Computed values

Task: estimate the DFT-r2SCAN result for RuPt2Au [No. 166].
Answer: absorption of a small sphere in water (400 to 700 nm) 11 μm²/μm³ and absorption of a small sphere in water (700 to 1350 nm) 2.2 μm²/μm³

Task: estimate the DFT-r2SCAN result for Ca3Au4In2 [C2/m].
Answer: absorption of a small sphere in water (400 to 700 nm) 26 μm²/μm³ and absorption of a small sphere in water (700 to 1350 nm) 6.3 μm²/μm³

Task: estimate the DFT-r2SCAN result for ScWB2 [No. 13].
Answer: absorption of a small sphere in water (400 to 700 nm) 12 μm²/μm³ and absorption of a small sphere in water (700 to 1350 nm) 5.4 μm²/μm³

Q: What does DFT-r2SCAN give for NiRhZn2 [P4/mmm]?
A: The absorption of a small sphere in water (400 to 700 nm) is 20 μm²/μm³ and the absorption of a small sphere in water (700 to 1350 nm) is 5.7 μm²/μm³.